Crystal & Space group & System & Method & γ_surf [J m⁻²] \\
\hline
Sr3CaS4 & P4/mmm & (110) surface, 8.8 Å film & MACE-MPA-0 (machine-learned potential) & 0.40 \\
AlNbC2 (aluminum niobium carbide) & R-3m & (11-20) facet, 6.2 Å film & PBEsol & 2.85 \\